| compound | symmetry | method | result |
|---|---|---|---|
| Cr4Mn2Zn3C3 | C2/c | DFT (r2SCAN) | Cr–C nearest-neighbor distance 1.97 Å; Mn–C nearest-neighbor distance 2.01 Å; Mn–Zn nearest-neighbor distance 2.69 Å |
| copper(II) tantalate | Imm2 | DFT (r2SCAN) | Ta–O nearest-neighbor distance 1.92 Å; Cu–O nearest-neighbor distance 1.99 Å |
| C30H32N2O8 | P-1 | r²SCAN+rVV10 | H–N nearest-neighbor distance 1.03 Å; C–H nearest-neighbor distance 1.08 Å; C–O nearest-neighbor distance 1.23 Å; C–N nearest-neighbor distance 1.35 Å; nearest-neighbour C–C distance 1.38 Å |
| Ba2IrZnN | P4/mmm | r²SCAN+rVV10 | Ir–N nearest-neighbor distance 1.88 Å; Ba–N nearest-neighbor distance 2.88 Å; Ba–Zn nearest-neighbor distance 3.44 Å |
| gadolinium pyrogermanate | P-1 | DFT (r2SCAN) | Ge–O nearest-neighbor distance 1.72 Å; Gd–O nearest-neighbor distance 2.25 Å |
| Sr3Pt2Cu4 | C2/m | DFT (r2SCAN) | nearest-neighbour Cu–Cu distance 2.39 Å; Pt–Cu nearest-neighbor distance 2.48 Å; Sr–Pt nearest-neighbor distance 3.22 Å |
| Cs3SbO3 | P2_13 | r²SCAN+rVV10 | Sb–O nearest-neighbor distance 1.94 Å; Cs–O nearest-neighbor distance 2.86 Å |
| Hf2Co2Zn3 | C2/m | DFT (r2SCAN) | nearest-neighbour Co–Co distance 2.19 Å; Co–Zn nearest-neighbor distance 2.40 Å; Hf–Co nearest-neighbor distance 2.58 Å |
| Tl2AcOs3O12 | R-3m | DFT (r2SCAN) | Os–O nearest-neighbor distance 1.78 Å; Tl–O nearest-neighbor distance 2.68 Å; Ac–O nearest-neighbor distance 2.70 Å |
| ZrTe6Cl6 | Pbcm | r²SCAN+rVV10 | Zr–Cl nearest-neighbor distance 2.44 Å; nearest-neighbour Te–Te distance 2.72 Å |
| Cs2BaU2Se7 | I4/mmm | r²SCAN+rVV10 | U–Se nearest-neighbor distance 2.59 Å; Cs–Se nearest-neighbor distance 3.63 Å; Ba–Se nearest-neighbor distance 3.66 Å |
| Sc4AgIn | C2/m | DFT (r2SCAN) | Sc–Ag nearest-neighbor distance 2.92 Å; Sc–In nearest-neighbor distance 3.05 Å |
| C9H10N4S2 | P-1 | r²SCAN+rVV10 | H–N nearest-neighbor distance 1.02 Å; C–H nearest-neighbor distance 1.08 Å; C–N nearest-neighbor distance 1.32 Å; nearest-neighbour C–C distance 1.35 Å; C–S nearest-neighbor distance 1.73 Å |
| RbCoVSe3 | P2_1/m | DFT (r2SCAN) | Co–Se nearest-neighbor distance 2.32 Å; V–Se nearest-neighbor distance 2.53 Å; Rb–Se nearest-neighbor distance 3.37 Å |
| HgSn2I4 | R-3m | r²SCAN+rVV10 | Sn–I nearest-neighbor distance 3.18 Å; Hg–I nearest-neighbor distance 3.84 Å |
| Ni3VTe2S2 | Cmm2 | DFT (r2SCAN) | V–S nearest-neighbor distance 2.19 Å; Ni–S nearest-neighbor distance 2.22 Å; Ni–Te nearest-neighbor distance 2.51 Å |
| K2OsI2Cl4 | C2/m | r²SCAN+rVV10 | Os–Cl nearest-neighbor distance 2.34 Å; Os–I nearest-neighbor distance 2.70 Å; K–Cl nearest-neighbor distance 3.23 Å |
| BaCa2LaRu | P4/mmm | DFT (r2SCAN) | La–Ru nearest-neighbor distance 2.61 Å; Ca–Ru nearest-neighbor distance 2.99 Å; Ba–Ca nearest-neighbor distance 3.97 Å |
| Zn2PtBr8 | C2/m | r²SCAN+rVV10 | Zn–Br nearest-neighbor distance 2.32 Å; Pt–Br nearest-neighbor distance 2.49 Å |
| YRuGeSi | P2_1/m | DFT (r2SCAN) | Ru–Si nearest-neighbor distance 2.32 Å; Ru–Ge nearest-neighbor distance 2.41 Å; Y–Si nearest-neighbor distance 2.93 Å |
| LaCu2Zn4 | I4/mmm | DFT (r2SCAN) | nearest-neighbour Zn–Zn distance 2.54 Å; nearest-neighbour Cu–Cu distance 2.56 Å; La–Zn nearest-neighbor distance 2.90 Å |
| Y2RhPd | P4/mmm | DFT (r2SCAN) | Y–Pd nearest-neighbor distance 2.99 Å; Y–Rh nearest-neighbor distance 2.99 Å |
| FeNi3 | Pmmn | DFT (r2SCAN) | nearest-neighbour Ni–Ni distance 2.46 Å; Fe–Ni nearest-neighbor distance 2.48 Å |
| AgCu2PdCl8 | P2/m | r²SCAN+U+rVV10 | Cu–Cl nearest-neighbor distance 2.28 Å; Pd–Cl nearest-neighbor distance 2.31 Å; Ag–Cl nearest-neighbor distance 2.44 Å |
| LaRhSiN | P4/nmm | DFT (r2SCAN) | Si–N nearest-neighbor distance 1.76 Å; Rh–Si nearest-neighbor distance 2.36 Å; La–N nearest-neighbor distance 2.43 Å |
| Ca3Ru | Pnma | DFT (r2SCAN) | Ca–Ru nearest-neighbor distance 2.85 Å |
| K2LiNpBr6 | P2_1/c | r²SCAN+U | Li–Br nearest-neighbor distance 2.74 Å; Np–Br nearest-neighbor distance 2.90 Å; K–Br nearest-neighbor distance 3.30 Å |
| Ba2MgPd4Ge3 | P-4m2 | DFT (r2SCAN) | Pd–Ge nearest-neighbor distance 2.56 Å; Mg–Pd nearest-neighbor distance 2.65 Å; Ba–Pd nearest-neighbor distance 3.42 Å |
| Y2CoIrB2N2 | P-4m2 | DFT (r2SCAN) | B–N nearest-neighbor distance 1.51 Å; Co–B nearest-neighbor distance 2.14 Å; Ir–B nearest-neighbor distance 2.14 Å; Y–N nearest-neighbor distance 2.32 Å |
| LiTlNbCl6 | P-31c | r²SCAN+rVV10 | Nb–Cl nearest-neighbor distance 2.43 Å; Li–Cl nearest-neighbor distance 2.52 Å; Tl–Cl nearest-neighbor distance 3.12 Å |
| SrPd7Sb2P2 | C2/m | DFT (r2SCAN) | Pd–P nearest-neighbor distance 2.27 Å; Pd–Sb nearest-neighbor distance 2.67 Å; Sr–Pd nearest-neighbor distance 2.96 Å |
| Ba10LaBi9O30 | P-1 | DFT (r2SCAN) | Bi–O nearest-neighbor distance 2.10 Å; La–O nearest-neighbor distance 2.35 Å; Ba–O nearest-neighbor distance 2.69 Å |